Task: estimate the PET-OMat-S (machine-learned potential) result for Co$_2$FeMn in P4mm (+1% uniaxial strain along [100], other dimensions held).
Answer: energy relative to the unstrained cell 0.681 meV/atom and uniaxial stress, positive in tension 1.791 GPa

Task: estimate the PBE+U result for Cu2O in Pn-3m (-3% uniaxial strain along [111]).
Answer: energy relative to the unstrained cell 0.544 meV/atom and uniaxial stress, positive in tension -0.450 GPa

Task: estimate the DFT (PBE) result for RbCsCl$_2$ in P4/mmm (+2% biaxial strain in the (001) plane).
Answer: energy relative to the unstrained cell 2.814 meV/atom and mean in-plane stress, positive in tension 0.728 GPa

Task: estimate the SevenNet-l3i5 (machine-learned potential) result for GaTlMg$_{10}$ in C2 (-1.5% biaxial strain in the (001) plane).
Answer: energy relative to the unstrained cell 1.224 meV/atom and mean in-plane stress, positive in tension -0.581 GPa

Q: What does r2SCAN meta-GGA give for W$_2$NbTaO$_8$ in Pm (+3% uniaxial strain along [001], other dimensions held) (remark: doubtful)?
A: The energy relative to the unstrained cell is 12.98 meV/atom.

Q: What does PET-OMAD-S+D3(BJ) (machine-learned potential) give for Ba$_2$STe in R-3m (+1.5% biaxial strain in the (0001) plane)?
A: The energy relative to the unstrained cell is 2.608 meV/atom and the mean in-plane stress, positive in tension is 0.806 GPa.

Task: estimate the DFT (PBE) result for SnHf$_2$SiO$_8$ in I-4m2 (-2.4% uniaxial strain along [110]).
Answer: energy relative to the unstrained cell 2.785 meV/atom and uniaxial stress, positive in tension -2.948 GPa

Q: What does MEAM (force field) give for AlN (-2.4% biaxial strain in the (10-10) plane, other dimensions held)?
A: The energy relative to the unstrained cell is 20.47 meV/atom and the mean in-plane stress, positive in tension is -13.78 GPa.

Task: estimate the PET-OMat-S+D3(BJ) (machine-learned potential) result for NbGaO$_4$ in Cmmm (+0.5% biaxial strain in the (001) plane).
Answer: energy relative to the unstrained cell 0.619 meV/atom and mean in-plane stress, positive in tension 1.719 GPa

Q: What does SevenNet-l3i5 (machine-learned potential) give for PdCo$_3$Fe$_4$ in Im-3m (-1.5% uniaxial strain along [111])?
A: The energy relative to the unstrained cell is 1.763 meV/atom and the uniaxial stress, positive in tension is -3.030 GPa.

Task: estimate the GFN1-xTB (tight binding) result for Ga$_6$PN$_5$ in P31m (+0.5% biaxial strain in the (0001) plane).
Answer: energy relative to the unstrained cell 0.453 meV/atom and mean in-plane stress, positive in tension 0.979 GPa

Q: What does DFT (PBE) give for GaI3O9 in P63 (+3.6% biaxial strain in the (0001) plane, other dimensions held)?
A: The energy relative to the unstrained cell is 8.021 meV/atom and the mean in-plane stress, positive in tension is 2.449 GPa.

Task: estimate the DFT (PBEsol) result for HgCdSeTe in Pmm2 (+3.6% shear strain between [001] and [010]).
Answer: energy relative to the unstrained cell 2.452 meV/atom and shear stress 0.710 GPa

Q: What does DFT (PBE) give for Zn$_3$CdO$_4$ in Cm (+1.5% biaxial strain in the (001) plane)?
A: The energy relative to the unstrained cell is 2.664 meV/atom and the mean in-plane stress, positive in tension is 2.250 GPa.

Q: What does Stillinger-Weber (force field) give for Zn$_4$S$_3$Se in P3m1 (+0.5% biaxial strain in the (11-20) plane)?
A: The energy relative to the unstrained cell is 0.384 meV/atom and the mean in-plane stress, positive in tension is 0.570 GPa.

Q: What does PET-OMAD-S (machine-learned potential) give for VTaN$_2$ in P-6 (+2% biaxial strain in the (0001) plane, other dimensions held)?
A: The energy relative to the unstrained cell is 18.19 meV/atom and the mean in-plane stress, positive in tension is 13.62 GPa.

Task: estimate the CHGNet 0.3.0 (machine-learned potential) result for Cr3SnN in R-3m (-1% biaxial strain in the (11-20) plane).
Answer: energy relative to the unstrained cell 1.120 meV/atom and mean in-plane stress, positive in tension -1.448 GPa

Task: estimate the r2SCAN meta-GGA result for AlScYLaO$_6$ in R3 (+0.8% biaxial strain in the (10-10) plane).
Answer: energy relative to the unstrained cell 1.306 meV/atom and mean in-plane stress, positive in tension 2.474 GPa

Q: What does MACE-MPA-0 (machine-learned potential) give for ZnSiO$_3$ in C2/m (+3% uniaxial strain along [010])?
A: The energy relative to the unstrained cell is 6.870 meV/atom and the uniaxial stress, positive in tension is 7.128 GPa.

Q: What does DFT-LDA give for alpha-CsCl (+0.5% biaxial strain in the (001) plane)?
A: The energy relative to the unstrained cell is 0.222 meV/atom and the mean in-plane stress, positive in tension is 0.246 GPa.

Q: What does PET-MAD-S 1.6+D3(BJ) (machine-learned potential) give for B2 RbI (+2% biaxial strain in the (001) plane)?
A: The energy relative to the unstrained cell is 3.579 meV/atom and the mean in-plane stress, positive in tension is 0.676 GPa.

Q: What does GFN1-xTB (tight binding) give for SnGe in P3m1 (+1% biaxial strain in the (0001) plane)?
A: The energy relative to the unstrained cell is 1.775 meV/atom and the mean in-plane stress, positive in tension is 0.964 GPa.

Q: What does SevenNet-l3i5 (machine-learned potential) give for Ni$_4$SiGe$_3$ in Pm (-2.25% biaxial strain in the (010) plane)?
A: The energy relative to the unstrained cell is 4.667 meV/atom and the mean in-plane stress, positive in tension is -2.638 GPa.

Q: What does rigid-ion Morse (force field) give for Sr3ZrTi2O9 in Cmmm (-2.25% biaxial strain in the (001) plane)?
A: The energy relative to the unstrained cell is 15.10 meV/atom and the mean in-plane stress, positive in tension is -8.777 GPa.

Q: What does DFT (PBEsol) give for ScGaO3 in P63/mmc (+1% uniaxial strain along [0001])?
A: The energy relative to the unstrained cell is 0.581 meV/atom and the uniaxial stress, positive in tension is 1.901 GPa.

Task: estimate the EAM (force field) result for Fe5Co4Ni in Cmmm (+2.4% biaxial strain in the (001) plane).
Answer: energy relative to the unstrained cell 4.787 meV/atom and mean in-plane stress, positive in tension 2.920 GPa

Q: What does DFT (PBEsol) give for TiHfO$_4$ in I-4m2 (+1% uniaxial strain along [001])?
A: The energy relative to the unstrained cell is 0.426 meV/atom and the uniaxial stress, positive in tension is 1.263 GPa.

Task: estimate the rigid-ion Morse (force field) result for AlCuO$_2$ in Pna2$_1$ (+3% biaxial strain in the (010) plane, other dimensions held) (remark: doubtful: it relaxed to a cell whose proportions differ from the given one's by over 8%).
Answer: energy relative to the unstrained cell 19.49 meV/atom and mean in-plane stress, positive in tension 10.51 GPa

Task: estimate the PET-OMat-S (machine-learned potential) result for Si$_6$Ge$_5$Sn in P3m1 (+2% uniaxial strain along [0001]).
Answer: energy relative to the unstrained cell 3.707 meV/atom and uniaxial stress, positive in tension 2.574 GPa

Q: What does PET-OMAD-S (machine-learned potential) give for Mo$_3$W in Cmmm (-4.5% uniaxial strain along [010], other dimensions held)?
A: The energy relative to the unstrained cell is 42.51 meV/atom and the uniaxial stress, positive in tension is -20.60 GPa.

Task: estimate the DFT (PBE) result for ZnLaSbS in P4/nmm (-3% biaxial strain in the (100) plane).
Answer: energy relative to the unstrained cell 5.786 meV/atom and mean in-plane stress, positive in tension -1.157 GPa

Task: estimate the rigid-ion Morse (force field) result for TiCa$_2$SiO$_6$ in P4/mmm (-2.25% uniaxial strain along [001]).
Answer: energy relative to the unstrained cell 3.353 meV/atom and uniaxial stress, positive in tension -4.649 GPa